Al$_{3}$GaN$_{4}$ (#221), (001) biaxial strain, ε = +2.25%
functional: PBEsol
crystallographic density D$_{x}$: 4.865 g/cm^3
average distance from each atom to its closest neighbor: 2.012 Å
minimum first-shell distance around N: 2.012 Å
d$_{max}$ from N to its first coordination shell: 2.094 Å
strain perpendicular to the (001) plane: -1.719 %